Computed values

[LDA] Ag5In4 [P-1], neutral Ag-on-In antisite defect (next to 9 Ag and 3 In), cell size N_atoms = 36: density of states within about 0.4 eV of the Fermi level = 0.331 states/eV per atom
[r2SCAN] Mn4Fe2GeSi [P-4m2]: density of states within about 0.4 eV of the Fermi level = 0.666 states/eV per atom, spin polarisation near the Fermi level = -3.93 %, largest spin moment on one atom = 3.283 μB
[vdW-DF2] rhenium ditelluride [Pa-3], (001) surface plane, d_slab = 9.8 Å (remark: doubtful: it includes the strain energy of another functional's geometry): surface energy = 0.64 J/m²
[PBEsol] BaLa2Co [R3m], (11-20) surface plane, d_slab = 4.1 Å: mean distance to the nearest neighbour = 2.747 Å, distance between the film's outermost nuclei = 3.836 Å, shortest distance between two atoms = 2.599 Å